Simulation summary

Ru(0001) (bare) versus SiOCH, represented by methylated amorphous SiO$_2$ with 2.8 Si–CH$_3$ and 1.4 OH per nm², initial uptake of bis(ethylcyclopentadienyl)ruthenium after the inhibitor trimethoxy(propyl)silane (100 Pa; a layer with a one-molecule gap in each cell wherever it stays), precursor at 10 Pa by transition-state theory on r2SCAN+rVV10 (no better than guessing on published processes) (remark: this method missed its lab check on sticking probabilities; first steps on ideal surfaces, not a film's selectivity; one patch of a glass that a learned potential made; the slab may have a lower form; this approach missed its lab check on selectivity; uptake on SiOCH may be too high) -> log10 of the uptake rate on Ru(0001) over that on SiOCH (250 °C) 18.6, log10 of the uptake rate on Ru(0001) over that on SiOCH (350 °C) 15.6